First-principles data

crystal  space group  case  theory  remark  result
clean, 2×1-reconstructed (001) face of silicon  -  band of the Si-Si stretch of SiH2 bonded to Si (one mode per cell) at the reacting site after the step Si2H6(g) → Si2H5* + H* (at the two atoms of one dimer (bare Si and bare Si)), supercell cross-section 2.4 nm²  r2SCAN+rVV10  the product may have lower forms  harmonic wavenumber 407 cm-1
(101)-oriented alpha-cristobalite SiO2 with 4.9 Q3 Si-OH surface sites per nm²  -  band of the torsion of CH3 bonded to N (3 modes per cell) at the reacting site before the step O-Hf(C5H5)(NMe2)2* → O-HfH(C5H5)(NMe2)* + MeN=CH2 (earlier: HfCp(NMe2)3 binds at O-H and loses NMe2 as HNMe2), supercell cross-section 1.6 nm²  GGA-PBEsol  such values missed their lab check in r2SCAN+rVV10; less sure, as it couples to atoms that were held  harmonic wavenumber (intensity-weighted mean) 310 cm-1
hydroxylated α-Al2O3(0001) (15.3 bridging OH/nm²)  -  band of the O-H stretch of OH bonded to two Al (the lower in wavenumber of 2 such; one mode per cell) at the reacting site before the step O-H* + O-HfCl3* → (O)2HfCl2* + HCl (earlier: HfCl4 binds at O-H and loses Cl as HCl), supercell cross-section 1.4 nm²  rev-vdW-DF2  such values missed their lab check in r2SCAN+rVV10  harmonic wavenumber 3651 cm-1
a-Si3N4 with NH2 and NH surface densities of 4.3 and 4.3 nm⁻²  -  band of the N-H stretch of weakly hydrogen-bonded NH bonded to two Si (one mode per cell), supercell cross-section 1.2 nm²  GGA-PBEsol  such values missed their lab check in r2SCAN+rVV10; one small patch, and a learned potential made the glass  harmonic wavenumber 3337 cm-1
gaseous AlOCl2  -  name: dichlorooxoaluminium  ωB97X-D3(BJ)  -  harmonic wavenumber (mode 1 of 6 in ascending order) 146 cm-1; harmonic wavenumber (mode 2 of 6 in ascending order) 169 cm-1; harmonic wavenumber (mode 3 of 6 in ascending order) 224 cm-1; harmonic wavenumber (mode 4 of 6 in ascending order) 442 cm-1; harmonic wavenumber (mode 5 of 6 in ascending order) 647 cm-1; harmonic wavenumber (mode 6 of 6 in ascending order) 846 cm-1
wurtzite GaN  P63mc, No. 186  B on the Ga site complexed with Mg on the Ga site, charge -1, C1 symmetry, local vibrational mode: the 2nd highest of 8  RPBE at r2SCAN's lattice  may lie within the host's longitudinal optical band  harmonic wavenumber 752 cm-1
otherwise H-covered 3C-SiC(001)-2×1  -  band of the bend of SiH bonded to two C and Si (the lower in wavenumber of 2 such; one mode per cell) at the reacting site before the step C2H2(g) → C2H2* (at the two atoms of one dimer (bare Si and bare Si)), supercell cross-section 1.5 nm²  rev-vdW-DF2  less sure, as it couples to atoms that were held  harmonic wavenumber 616 cm-1
monoclinic HfO2  -  C on the O site complexed with Y on the Hf site, charge +3, at a 3-fold site of O, C1 symmetry, local vibrational mode: the highest of 2, mainly a stretch of O-C  RPBE at r2SCAN's lattice  its lab check passed, but had no case like this  harmonic wavenumber 1336 cm-1